DFT results

CH3F adsorbed on fluorinated α-Al2O3(0001), with 15.3 bridging F per nm², coverage 0.73 per nm², intact by r²SCAN+rVV10 => nearest nonbonded approach of adsorbate F to surface Al 3.15 Å, largest change in C–F bond distance upon adsorption 0.007 Å, largest change in C–H bond distance upon adsorption -0.001 Å